DFT results

Task: estimate the PBEsol on HSE06 geometries result for S on O's site next to interstitial O in alpha-quartz SiO2 (space group P3221) (charge +1, spin 1/2, about C1 symmetry, nucleus: Si with 4 O at 1.58 to 1.69 Å, 2.82 Å from the atom with the most spin).
Answer: integrated spin magnetization in the atom's Voronoi volume 0.003 electrons

Task: estimate the LAK on r2SCAN geometries result for GaSb (F-43m) at a substitutional Sc doping level of 5.5×10²⁰ cm⁻³ (Ga-site dopant fraction x = 3.12%) (periodic impurity array (q = 0), undoped r2SCAN+rVV10 latt. params., w/o SOC) (remark: the same calculation in HSE06 missed its lab check).
Answer: calculated change in the gap between the host-like VBM and CBM on doping 0.120 eV

Task: estimate the PBEsol result for a random distribution of Nb on the Ru sublattice of ruthenium metal (space group P6₃/mmc, hexagonal) (12.0 defects per 100 lattice sites).
Answer: DOS at E_F 0.82 states/(eV atom)

Q: What does PBEsol (partly with r2SCAN force constants) + T-matrix give for Ag on Ga's site in ZnInGaO4 (space group R3m) (ordered model, neutral) (remark: not checked against measurements; the real, disordered material conducts heat much less well)?
A: The lowest resonant phonon-scattering frequency, sharp or broad, from the scattering phase shifts is 2.3 THz.

Task: estimate the optB86b-vdW on r2SCAN geometries result for iridium impurity atoms dissolved in tungsten semicarbide (space group P3̄1m, trigonal) (chemical potentials bounded by the elemental phases or spontaneous vacancy formation, competing compounds not considered) (remark: not checked against measurements).
Answer: activation energy for interstitial diffusion at equilibrium under W-rich conditions, referenced to the most stable site 4.78 eV and activation energy for interstitial diffusion at equilibrium under C-rich conditions, referenced to the most stable site 4.85 eV

Task: estimate the ωB97X-D3(BJ) result for gaseous Ti(C5Me5)H3⁺ (doublet, rearranged, cation of: trihydrido(pentamethylcyclopentadienyl)titanium).
Answer: minimum Ti-C distance 2.330 angstrom and minimum Ti-H distance 1.702 angstrom

Q: What does ωB97X-D3(BJ) give for the product complex of the gas-phase protolysis Ir(MeCp)(cod) + N2H4 → Ir(NH2NH)(cod) + MeCpH (singlet; MeCpH: 1-methylcyclopentadiene, cod: 1,5-cyclooctadiene)?
A: The r(H–C) for the bond made in the reaction is 1.10 angstrom and the H-C MBO (bond formed on reaction) is 0.92.

Task: estimate the LAK on r2SCAN geometries result for an O atom (bonded to 1 In and 3 Zn; 3.14 Å from the defect) at an O vacancy holding one H (charge +1; as H on metal; the missing O was bonded to 5 Zn; nearest metals Zn at 1.9 Å, Zn at 2.0 Å, Zn at 2.1 Å, Zn at 2.4 Å and Zn at 2.5 Å) in a-In-Zn-O (cation ratio In:Zn = 1:2) (remark: such values missed their lab check; a learned potential made the glass).
Answer: ¹⁷O quadrupole coupling C_Q (eQV_zz/h) 1.58 MHz

Q: What does PBE0-D3(BJ)//ωB97X-D3(BJ) give for the gas-phase reaction BBr₃ + PH₃ → BBr₂PH₂ + HBr (remark: the same calculation in ωB97M-V missed its lab check on activation energies)?
A: The ΔH‡ (298 K, singlet path, vs. separated reactants) is 81.5 kJ mol⁻¹.

Q: What does HSE06 on r2SCAN+rVV10 geometries give for non-polar orthorhombic (Pbcn) HfO2 with La on 6.25% of the cation sites and compensating vacancies on 1.56% of the O sites (clamped to the polar phase's (001) plane at -2% biaxial strain, in its own lowest orientation, one quasi-random Hf30La2O63 cell) (remark: not checked against measurements)?
A: The calculated band gap (counting any defect levels) is 4.89 eV.

Task: estimate the r2SCAN+rVV10 result for polar orthorhombic (Pca21) ZrO2 with Ca on 6.25% of the cation sites and W on 6.25% of the cation sites (stress-free, one quasi-random Zr28Ca2W2O64 cell, uniform polarization reversal through the tetragonal structure) (remark: this method missed its lab check; real films switch at far lower fields).
Answer: ideal coercive field from the steepest point of the switching energy profile, forward 6.3 MV/cm and intrinsic coercive field from max. dE/dP along the path, backward switching 7.3 MV/cm

Q: What does RPBE//r2SCAN+rVV10 give for the reaction H2 → H* + H* (dissociative adsorption) on clean InP(110) (1.47 nm² simulation cell) (remark: r2SCAN+rVV10 missed its lab check on barriers)?
A: The transition-state energy relative to the adsorbed state is 1.52 eV, the transition state energy with respect to the isolated reactants is 1.57 eV, the reverse reaction barrier is 1.09 eV and the max(E_j − E_i) over all states i and later states j of the reaction path is 1.57 eV.

Q: What does r²SCAN give for gold diffusing by the vacancy mechanism in molybdenum monocarbide (space group P6̄m2, hexagonal) (replacing molybdenum, with a molybdenum-site vacancy as its partner)?
A: The Bader atomic charge of gold in the transition-state configuration is 0.02 e, the m_Au at the TS is 0 μB, the relaxation volume ΔV_rel at the transition state is 2.6 Å3, the shortest Au-C interatomic distance at the saddle point is 2.13 angstrom and the shortest Au-Mo interatomic distance at the saddle point is 2.55 angstrom.

Q: What does r2SCAN ΔSCF on r2SCAN+rVV10 geometries give for an O atom (in C3NiO3; bonded to C) of the adsorbed product of the step Ni(CO)4 → Ni(CO)3* + CO* on clean W(110) (0.88 nm⁻² coverage) (remark: not checked against measurements; the product may have lower forms; a charge-transfer final state, so the main line may lie higher)?
A: The O 1s BE shift (after adding the work function of the surface without adsorbates, reference: O attached to C in Ni(CO)₄ vapor) is -2.72 eV and the electronic relaxation part of the work-function-corrected oxygen 1s XPS shift vs. O attached to C in Ni(CO)₄ vapour (Φ of the adsorbate-free surface added) is -2.61 eV.

Q: What does r²SCAN give for F on O's site next to Zr on Hf's site in HfO2 (space group Pca21) (in its lowest form at each charge) (remark: the supercell may bias an open shell's anisotropy; not checked against measurements)?
A: The rate of change of formation energy with (001) in-plane biaxial tensile strain at charge 0 is -45 meV/% and the strain derivative of the defect formation energy under uniaxial tension along [100], charge state 0 is 3 meV/%.

Task: estimate the HSE06 on r2SCAN geometries result for an O atom (bonded to 4 In; 2.86 Å from the defect) at an O vacancy (charge 0; the missing O was bonded to 3 In and 1 Ga; nearest metals In at 1.7 Å, Ga at 1.8 Å, In at 2.2 Å, In at 2.6 Å and Ga at 3.0 Å) in amorphous In-Ga oxide (In:Ga = 1:1) (remark: such values missed their lab check; a learned potential made the glass).
Answer: ¹⁷O quadrupole coupling C_Q (eQV_zz/h) -3.47 MHz